When the unimolecular decomposition of the free HfOI cation to O + HfI⁺ is calculated with ωB97M-V//ωB97X-D3(BJ) (remark: not checked against measurements; spin-contaminated), the dissociation energy D_0 is 6.85 eV.
We ran ωB97M-V//ωB97X-D3(BJ) on the gas-phase dissociation Te(SiMe3)F⁺ → TeF⁺ + SiMe3 (remark: not checked against measurements) and found that its dissociation energy D_0 is 4.10 eV.
We ran ωB97M-V//ωB97X-D3(BJ) on Fe(CO)2(NO)2⁻(g) → Fe(CO)2(NO)⁻(g) + NO(g) (remark: not checked against measurements; spin-contaminated; a ground state's spin is unsure) and found that its dissociation energy D_0 is 1.55 eV.
We ran ωB97M-V//ωB97X-D3(BJ) on the gas-phase dissociation SiCl(NH2)3⁺ → Si(NH2)3⁺ + Cl (remark: not checked against measurements) and found that its dissociation energy D_0 is 1.43 eV.